DFT results

We ran r²SCAN on LiTmSiO4 (Pnma) and found that its hole polaron hopping barrier is 0.35 eV.
When Zn2SnO4 (P4_122, No. 91) is calculated with r²SCAN, the hole polaron hopping barrier is 0.04 eV.